First-principles data

Crystal & Case & Method & Remark & Result \\
\hline
isolated Be⁰–O⁰ atom pair & lowest state found, φ defined by V(r) = (Z_1Z_2e²/4πε_0r)φ(r) & scalar-relativistic r2SCAN & not checked against measurements & screening function at an interatomic distance of 1.2 Å -0.0115 \\
isolated Zr⁰–Ta⁰ atom pair & lowest state found, φ defined by V(r) = (Z_1Z_2e²/4πε_0r)φ(r) & scalar-relativistic r2SCAN & not checked against measurements & screening function at an interatomic distance of 0.8 Å 0.0112; screening function at an interatomic distance of 0.9 Å 0.00762; screening function at an interatomic distance of 1 Å 0.00515 \\
isolated O⁰–S⁰ atom pair & lowest state found, φ defined by V(r) = (Z_1Z_2e²/4πε_0r)φ(r) & scalar-relativistic r2SCAN & not checked against measurements & screening function at an interatomic distance of 0.8 Å 0.0286; screening function at an interatomic distance of 0.9 Å 0.0160; screening function at an interatomic distance of 1 Å 0.00759; screening function at an interatomic distance of 1.1 Å 0.00221; screening function at an interatomic distance of 1.2 Å -0.00114; screening function at an interatomic distance of 1.3 Å -0.00313 \\
isolated Ar⁰–Cs⁰ atom pair & lowest state found, φ defined by V(r) = (Z_1Z_2e²/4πε_0r)φ(r) & scalar-relativistic r2SCAN & not checked against measurements & screening function at an interatomic distance of 0.6 Å 0.0423; screening function at an interatomic distance of 0.7 Å 0.0300; screening function at an interatomic distance of 0.8 Å 0.0224; screening function at an interatomic distance of 0.9 Å 0.0172; screening function at an interatomic distance of 1 Å 0.0134; screening function at an interatomic distance of 1.1 Å 0.0104 \\
isolated Zn⁰–La⁰ atom pair & lowest state found, φ defined by V(r) = (Z_1Z_2e²/4πε_0r)φ(r) & scalar-relativistic r2SCAN & not checked against measurements & screening function at an interatomic distance of 0.7 Å 0.0219; screening function at an interatomic distance of 0.8 Å 0.0148; screening function at an interatomic distance of 0.9 Å 0.0100 \\
isolated Cl⁰–Pd⁰ atom pair & lowest state found, φ defined by V(r) = (Z_1Z_2e²/4πε_0r)φ(r) & scalar-relativistic r2SCAN & not checked against measurements & screening function at an interatomic distance of 1.2 Å 0.00432; screening function at an interatomic distance of 1.3 Å 0.00287; screening function at an interatomic distance of 1.4 Å 0.00182; screening function at an interatomic distance of 1.5 Å 0.00106; screening function at an interatomic distance of 1.6 Å 0.000515; screening function at an interatomic distance of 1.8 Å -0.000152 \\
isolated As⁰–Rb⁰ atom pair & lowest state found, φ defined by V(r) = (Z_1Z_2e²/4πε_0r)φ(r) & scalar-relativistic r2SCAN & not checked against measurements & screening function at an interatomic distance of 1.3 Å 0.00348; screening function at an interatomic distance of 1.4 Å 0.00253; screening function at an interatomic distance of 1.5 Å 0.00183; screening function at an interatomic distance of 1.6 Å 0.00132; screening function at an interatomic distance of 1.8 Å 0.000688; screening function at an interatomic distance of 2 Å 0.000359 \\
isolated Si⁰–Xe⁰ atom pair & lowest state found, φ defined by V(r) = (Z_1Z_2e²/4πε_0r)φ(r) & scalar-relativistic r2SCAN & not checked against measurements & screening function at an interatomic distance of 0.6 Å 0.0463; screening function at an interatomic distance of 0.7 Å 0.0331; screening function at an interatomic distance of 0.8 Å 0.0237; screening function at an interatomic distance of 0.9 Å 0.0175; screening function at an interatomic distance of 1 Å 0.0134; screening function at an interatomic distance of 1.1 Å 0.0103 \\
isolated Te⁰–Xe⁰ atom pair & lowest state found, φ defined by V(r) = (Z_1Z_2e²/4πε_0r)φ(r) & scalar-relativistic r2SCAN & not checked against measurements & screening function at an interatomic distance of 3.75 Å -4.43e-07 \\
isolated Al⁰–Cd⁰ atom pair & lowest state found, φ defined by V(r) = (Z_1Z_2e²/4πε_0r)φ(r) & scalar-relativistic r2SCAN & not checked against measurements & screening function at an interatomic distance of 0.5 Å 0.0657; screening function at an interatomic distance of 0.6 Å 0.0452; screening function at an interatomic distance of 0.7 Å 0.0325; screening function at an interatomic distance of 0.8 Å 0.0238; screening function at an interatomic distance of 0.9 Å 0.0168; screening function at an interatomic distance of 1 Å 0.0117 \\
isolated He⁰–Cl⁰ atom pair & lowest state found, φ defined by V(r) = (Z_1Z_2e²/4πε_0r)φ(r) & scalar-relativistic r2SCAN & not checked against measurements & screening function at an interatomic distance of 0.05 Å 0.716; screening function at an interatomic distance of 0.07 Å 0.642; screening function at an interatomic distance of 0.1 Å 0.548; screening function at an interatomic distance of 0.125 Å 0.483; screening function at an interatomic distance of 0.15 Å 0.430; screening function at an interatomic distance of 0.2 Å 0.351 \\
isolated He⁰–Ge⁰ atom pair & lowest state found, φ defined by V(r) = (Z_1Z_2e²/4πε_0r)φ(r) & scalar-relativistic r2SCAN & not checked against measurements & screening function at an interatomic distance of 1.3 Å 0.00466; screening function at an interatomic distance of 1.4 Å 0.00333; screening function at an interatomic distance of 1.5 Å 0.00240; screening function at an interatomic distance of 1.6 Å 0.00174; screening function at an interatomic distance of 1.8 Å 0.000917; screening function at an interatomic distance of 2 Å 0.000475 \\
isolated K⁰–Cr⁰ atom pair & lowest state found, φ defined by V(r) = (Z_1Z_2e²/4πε_0r)φ(r) & scalar-relativistic r2SCAN & not checked against measurements & screening function at an interatomic distance of 1.1 Å 0.00849; screening function at an interatomic distance of 1.2 Å 0.00628; screening function at an interatomic distance of 1.3 Å 0.00464; screening function at an interatomic distance of 1.4 Å 0.00344; screening function at an interatomic distance of 1.5 Å 0.00250; screening function at an interatomic distance of 1.6 Å 0.00183 \\
isolated B⁰–Hf⁰ atom pair & lowest state found, φ defined by V(r) = (Z_1Z_2e²/4πε_0r)φ(r) & scalar-relativistic r2SCAN & not checked against measurements; lacks spin-orbit coupling, which matters here & screening function at an interatomic distance of 0.7 Å 0.0248; screening function at an interatomic distance of 0.8 Å 0.0168; screening function at an interatomic distance of 0.9 Å 0.0112; screening function at an interatomic distance of 1 Å 0.00738; screening function at an interatomic distance of 1.1 Å 0.00485; screening function at an interatomic distance of 1.2 Å 0.00313 \\
isolated Ru⁰–Cd⁰ atom pair & lowest state found, φ defined by V(r) = (Z_1Z_2e²/4πε_0r)φ(r) & scalar-relativistic r2SCAN & not checked against measurements & screening function at an interatomic distance of 2.4 Å -2.65e-05; screening function at an interatomic distance of 2.6 Å -5.09e-05 \\
an isolated pair of neutral Zn and Br atoms & lowest electronic state found, the interaction energy over the bare nuclei's repulsion & scalar-relativistic r2SCAN & not checked against measurements & screening function at an interatomic distance of 0.25 Å 0.176; screening function at an interatomic distance of 0.3 Å 0.139; screening function at an interatomic distance of 0.35 Å 0.107; screening function at an interatomic distance of 0.4 Å 0.0845; screening function at an interatomic distance of 0.45 Å 0.0683; screening function at an interatomic distance of 0.5 Å 0.0553 \\
isolated K⁰–Rh⁰ atom pair & lowest state found, φ defined by V(r) = (Z_1Z_2e²/4πε_0r)φ(r) & scalar-relativistic r2SCAN & not checked against measurements & screening function at an interatomic distance of 0.25 Å 0.183; screening function at an interatomic distance of 0.3 Å 0.146; screening function at an interatomic distance of 0.35 Å 0.117; screening function at an interatomic distance of 0.4 Å 0.0927; screening function at an interatomic distance of 0.45 Å 0.0750; screening function at an interatomic distance of 0.5 Å 0.0615 \\
an isolated pair of neutral Rb and Tl atoms & lowest electronic state found, the interaction energy over the bare nuclei's repulsion & scalar-relativistic r2SCAN & not checked against measurements & screening function at an interatomic distance of 0.35 Å 0.0827; screening function at an interatomic distance of 0.4 Å 0.0653; screening function at an interatomic distance of 0.45 Å 0.0517; screening function at an interatomic distance of 0.5 Å 0.0409; screening function at an interatomic distance of 0.6 Å 0.0267; screening function at an interatomic distance of 0.7 Å 0.0183 \\
an isolated pair of neutral K and Zr atoms & lowest electronic state found, the interaction energy over the bare nuclei's repulsion & scalar-relativistic r2SCAN & not checked against measurements; r2SCAN's free Zr atom has a configuration that isn't the lowest in CCSD(T) & screening function at an interatomic distance of 1 Å 0.0122; screening function at an interatomic distance of 1.1 Å 0.00902; screening function at an interatomic distance of 1.2 Å 0.00671; screening function at an interatomic distance of 1.3 Å 0.00501; screening function at an interatomic distance of 1.4 Å 0.00373; screening function at an interatomic distance of 1.5 Å 0.00275 \\
isolated Ni⁰–Os⁰ atom pair & lowest state found, φ defined by V(r) = (Z_1Z_2e²/4πε_0r)φ(r) & scalar-relativistic r2SCAN & not checked against measurements & screening function at an interatomic distance of 0.35 Å 0.0862; screening function at an interatomic distance of 0.4 Å 0.0665; screening function at an interatomic distance of 0.45 Å 0.0522; screening function at an interatomic distance of 0.5 Å 0.0417; screening function at an interatomic distance of 0.6 Å 0.0266; screening function at an interatomic distance of 0.7 Å 0.0167 \\
isolated Se⁰–Ta⁰ atom pair & lowest state found, φ defined by V(r) = (Z_1Z_2e²/4πε_0r)φ(r) & scalar-relativistic r2SCAN & not checked against measurements & screening function at an interatomic distance of 0.8 Å 0.0112; screening function at an interatomic distance of 0.9 Å 0.00772 \\
isolated H⁰–Fe⁰ atom pair & lowest state found, φ defined by V(r) = (Z_1Z_2e²/4πε_0r)φ(r) & scalar-relativistic r2SCAN & not checked against measurements & screening function at an interatomic distance of 1.2 Å -0.00351; screening function at an interatomic distance of 1.3 Å -0.00637 \\
isolated He⁰–V⁰ atom pair & lowest state found, φ defined by V(r) = (Z_1Z_2e²/4πε_0r)φ(r) & scalar-relativistic r2SCAN & not checked against measurements; r2SCAN's free V atom has a configuration that isn't the lowest in CCSD(T) & screening function at an interatomic distance of 1 Å 0.0193; screening function at an interatomic distance of 1.1 Å 0.0133; screening function at an interatomic distance of 1.2 Å 0.00889; screening function at an interatomic distance of 1.3 Å 0.00586; screening function at an interatomic distance of 1.4 Å 0.00382; screening function at an interatomic distance of 1.5 Å 0.00249 \\
isolated Ar⁰–Ga⁰ atom pair & lowest state found, φ defined by V(r) = (Z_1Z_2e²/4πε_0r)φ(r) & scalar-relativistic r2SCAN & not checked against measurements & screening function at an interatomic distance of 1.8 Å 0.000976; screening function at an interatomic distance of 2 Å 0.000542; screening function at an interatomic distance of 2.2 Å 0.000299; screening function at an interatomic distance of 2.4 Å 0.000161; screening function at an interatomic distance of 2.6 Å 8.14e-05; screening function at an interatomic distance of 2.8 Å 3.7e-05 \\